formula  symmetry  system  functional  remark  result
cadmium titanate (CdTiO3)  Pnma  -  PBEsol  -  highest phonon frequency at q = 0 for the cell used in the calculation 764.0 1/cm
half-Heusler BiCoHf  -  -  PET-OMat-S (machine-learned potential)  -  E_f -0.3 eV per atom
CsCl-type InPd  -  ε_[111] = +2.25%, uniaxial  PBEsol  without LO-TO splitting  maximum zone-center phonon frequency (no LO-TO splitting) 150 1/cm
Al4Cd3ZnMg4  P-43m  -  r²SCAN+SOC  -  E_f 0.1 eV per atom